HSE06 hybrid DFT run on alpha-quartz O2Si [No. 154], P_Si–C_O center, charge 0, spin 1/2, about C1 symmetry, nucleus: O with 2 Si at 1.60 to 1.63 Å, 2.85 Å from the atom with the most spin finished: ¹⁷O Fermi contact term = -1.13 MHz, uniaxial hyperfine constant b of the oxygen-17 nucleus (A∥ = a + 2b) = -1.52 MHz, ¹⁷O quadrupole coupling constant = -5.25 MHz, quadrupole asymmetry parameter = 0.17, net spin within the atom's Voronoi cell = 0.009 electrons, net p-electron spin within the atom's projector augmented-wave sphere = 0.006 electrons